DFT results

Calculations on a neutral Sr vacancy (VSr) in SrZnO2 (strontium zinc oxide) (No. 152) (supercell of 36 atoms) with r²SCAN yield a cell spin magnetic moment of 2 μ_B and a largest on-site spin moment of 0.181 μ_B.
With SevenNet-l3i5 (machine-learned potential), we obtain for CuCr4Te8 (No. 216) a polycrystalline shear modulus in the Voigt-Reuss-Hill approximation of 10.55 GPa, a modulus of elasticity (Hill average) of 28.93 GPa, an elastic stiffness c11 of 50.13 GPa, an elastic stiffness c12 of 30.95 GPa, an elastic stiffness c44 of 11.24 GPa and a max. Γ phonon freq. (computed cell) of 225.1 cm⁻¹.
With PET-OMAD-S (machine-learned potential), we obtain for Bi at the Hf position (BiHf) (next to 2 S, 1 Se and 3 Te) in Hf3S2SeTe3 (No. 8) (on 1 of 9 sublattice sites) (remark: doubtful: it includes the strain energy of another functional's geometry) a substitutional energy of 3.06 eV.
Calculations on ordered Hf0.25Zr0.75Re2 (No. 156) with GGA-PBEsol yield a mean density of states in a window of roughly ±0.4 eV centred on E_F of 0.917 states/eV per atom and a HfRe2–ZrRe2 mixing energy (P63/mmc endmembers as reference) of -0.155 meV per atom.